Calculated properties

ScBr2Cl (C2/m) by r2SCAN+rVV10 => average volume of scandium atoms by Bader partitioning 10.0 Å^3, average volume of bromine atoms by Bader partitioning 36.5 Å^3, average volume of chlorine atoms by Bader partitioning 32.0 Å^3
Ni7As (Fm-3m) by DFT-r2SCAN => average volume of nickel atoms by Bader partitioning 10.5 Å^3, average volume of arsenic atoms by Bader partitioning 13.6 Å^3
Lu(BH4)3 (Fm-3c) by DFT-r2SCAN => average volume of lutetium atoms by Bader partitioning 12.6 Å^3, average volume of boron atoms by Bader partitioning 3.3 Å^3, average volume of hydrogen atoms by Bader partitioning 9.2 Å^3
BaSiAs2 (C2/c) by r2SCAN+rVV10 => average volume of barium atoms by Bader partitioning 27.9 Å^3, average volume of silicon atoms by Bader partitioning 13.1 Å^3, average volume of arsenic atoms by Bader partitioning 33.4 Å^3
ZnRhNi2 (Cmmm) by DFT-r2SCAN => average volume of nickel atoms by Bader partitioning 11.1 Å^3, average volume of rhodium atoms by Bader partitioning 14.7 Å^3, average volume of zinc atoms by Bader partitioning 10.8 Å^3
Al2MoSc (Immm) by DFT-r2SCAN => average volume of scandium atoms by Bader partitioning 10.7 Å^3, average volume of molybdenum atoms by Bader partitioning 24.0 Å^3, average volume of aluminum atoms by Bader partitioning 15.9 Å^3
CaAg2TlF8 (P2/m) by DFT-r2SCAN => average volume of thallium atoms by Bader partitioning 14.4 Å^3, average volume of silver atoms by Bader partitioning 16.3 Å^3, average volume of calcium atoms by Bader partitioning 11.6 Å^3, average volume of fluorine atoms by Bader partitioning 13.2 Å^3
Y2Be2SiO7 (P-421m) by DFT-r2SCAN => average volume of yttrium atoms by Bader partitioning 12.3 Å^3, average volume of beryllium atoms by Bader partitioning 1.3 Å^3, average volume of silicon atoms by Bader partitioning 2.7 Å^3, average volume of oxygen atoms by Bader partitioning 13.7 Å^3
Ba2PAt (R-3m) by r2SCAN+rVV10 => average volume of barium atoms by Bader partitioning 30.4 Å^3, average volume of phosphorus atoms by Bader partitioning 44.8 Å^3, average volume of astatine atoms by Bader partitioning 58.7 Å^3
C4H12N10O8 (P-1) by r2SCAN+rVV10 => average volume of carbon atoms by Bader partitioning 6.4 Å^3, average volume of hydrogen atoms by Bader partitioning 2.3 Å^3, average volume of oxygen atoms by Bader partitioning 16.5 Å^3, average volume of nitrogen atoms by Bader partitioning 11.9 Å^3
SnHgBaSe4 (Ama2) by r2SCAN+rVV10 => average volume of barium atoms by Bader partitioning 27.9 Å^3, average volume of mercury atoms by Bader partitioning 26.1 Å^3, average volume of tin atoms by Bader partitioning 20.1 Å^3, average volume of selenium atoms by Bader partitioning 35.3 Å^3
TiP4O12 (C2/c) by DFT-r2SCAN => average volume of titanium atoms by Bader partitioning 6.9 Å^3, average volume of phosphorus atoms by Bader partitioning 2.9 Å^3, average volume of oxygen atoms by Bader partitioning 16.0 Å^3
Y4SeS3 (P63/mmc) by DFT-r2SCAN => average volume of yttrium atoms by Bader partitioning 15.5 Å^3, average volume of selenium atoms by Bader partitioning 31.6 Å^3, average volume of sulfur atoms by Bader partitioning 27.1 Å^3
C6H9BrINO (P21/c) by r2SCAN+rVV10 => average volume of carbon atoms by Bader partitioning 10.6 Å^3, average volume of hydrogen atoms by Bader partitioning 4.5 Å^3, average volume of oxygen atoms by Bader partitioning 20.4 Å^3, average volume of nitrogen atoms by Bader partitioning 13.2 Å^3, average volume of iodine atoms by Bader partitioning 46.4 Å^3, average volume of bromine atoms by Bader partitioning 40.7 Å^3
CoZrH3 (Cmcm) by DFT-r2SCAN => average volume of zirconium atoms by Bader partitioning 12.4 Å^3, average volume of cobalt atoms by Bader partitioning 12.4 Å^3, average volume of hydrogen atoms by Bader partitioning 5.0 Å^3
V5Fe6Zn (Immm) by DFT-r2SCAN => average volume of vanadium atoms by Bader partitioning 10.7 Å^3, average volume of iron atoms by Bader partitioning 14.3 Å^3, average volume of zinc atoms by Bader partitioning 13.2 Å^3